1. ordered Mg0.75Hg0.25S0.5Se0.25Te0.25 (space group Cm): HSE06 enthalpy of mixing ΔH_mix from the Cm end members Hg4S2SeTe and Mg4S2SeTe 28.40 meV/atom